First-principles data

Cl diffusion along the coincidence interface of Cu(111) with N-terminated wurtzite AlN(000-1), matched at 13:9 surface cells, rotated by 13.9°, AlN strained by -2.2% and -2.2%
functional: r²SCAN
remark: this method missed its lab check; an idealized interface; the cell's two interfaces act on each other across the thin layer
E_m of the Cl–vacancy complex on Cu sites, ∥ [-101]: 1.17 eV
E_m of the Cl–vacancy complex on Cu sites, ∥ [1-21]: 1.17 eV
activation energy for migration of the Cl interstitial or interstitialcy along [-101]: 0.72 eV
activation energy for migration of the Cl interstitial or interstitialcy along [1-21]: 0.72 eV